Simulation summary

DFT (LDA) gives Al6 Cu5 Pt1 (Cmmm) (remark: doubtful: it includes the strain energy of another functional's geometry) an energy of formation of -0.3 eV/atom. DFT-HSE06 predicts that Al1 B1 Cu2 O4 (I4̄) has a theoretical band gap of 2.1 eV.